A magnesium substitutional on tin in Ti4C2GeSn in P-6m2 (1/4 substitution) was studied in DFT-PBEsol, where its density of states N(E) averaged over approximately E_F ± 0.4 eV equals 0.413 states/eV per atom.

Within DFT (LDA), Al substituting for Ge in Mn2Ni3Ge in R-3m (1 in 4) is found to have a density of states N(E) averaged over approximately E_F ± 0.4 eV of 0.658 states/eV per atom, a spin polarization around the Fermi energy of -24.39 %, a cell spin magnetic moment of 34.57 Bohr magnetons and a largest atomic spin magnetic moment of 3.905 Bohr magnetons.